{"compound": "lonsdaleite germanium", "system": "point defect Al_Ge, 1 in 36", "method": "DFT (PBEsol)", "a-axis length [Å]": 4.000, "lattice parameter c [Å]": 6.632, "average distance from the dopant site to its 4 nearest neighbors [Å]": 2.460, "ΔV_atom/V_atom [%]": -0.046}
{"compound": "W2SSe3", "space_group": "P2/m", "method": "DFT (PBE)", "remark": "doubtful", "electron band mass [mₑ]": 0.47}
{"compound": "CoRh", "space_group": "R-3m", "system": "(10-11) slab, 6.7 Å film", "method": "r2SCAN meta-GGA", "near-Fermi-level density of states (DOS, window half-width ≈ 0.2 eV) [states/eV per atom]": 1.258, "spin polarization near E_F [%]": -28.62, "max. atomic spin moment m_s [μB]": 2.141}
{"compound": "Cd3S2Se", "space_group": "P-3m1", "system": "(11-20) surface, 7.7 Å film", "method": "r2SCAN meta-GGA", "electron affinity χ [eV]": 4.74}
{"compound": "AuCuIn8", "space_group": "C222", "system": "(010) surface, 18.3 Å film", "method": "DFT (PBE)", "remark": "doubtful", "near-Fermi-level density of states (DOS, window half-width ≈ 0.2 eV) [states/eV per atom]": 0.403}
{"compound": "K4IrO4", "space_group": "I4/m", "system": "(100) surface, 15.6 Å film", "method": "DFT (PBEsol)", "magnetic moment [μB/atom]": 0.33}
{"compound": "BiNb", "space_group": "I41md", "method": "DFT (PBE)", "average volume per atom [Å³ per atom]": 23.2}
{"compound": "AlGa3As4", "space_group": "Amm2", "system": "neutral point defect As_i, 32-atom cell", "method": "DFT (PBE)", "calculated ε(lowest unoccupied) − ε(highest occupied) [eV]": 0.000}
{"compound": "Sc2LuYO6", "space_group": "R3", "method": "DFT (PBEsol)", "average high-frequency dielectric constant": 4.572, "static refractive index n(0) averaged over directions": 2.138, "birefringence (n_e − n_o)": -0.071}
{"compound": "Ge2Si3", "space_group": "C2/m", "system": "(001) slab, 16.1 Å film, hydrogen-capped", "method": "DFT (PBE)", "electron affinity χ [eV]": 3.77}
{"compound": "ZrHf2S3Se3", "space_group": "Cm", "system": "free-standing 2D crystal, 1 layer", "method": "r2SCAN meta-GGA", "E_vac − E_VBM [eV]": 6.05}
{"compound": "C (carbon)", "space_group": "Fd-3m", "system": "(111) slab, 12.4 Å film, hydrogen-capped", "method": "DFT (PBE)", "electron affinity χ [eV]": 0.81}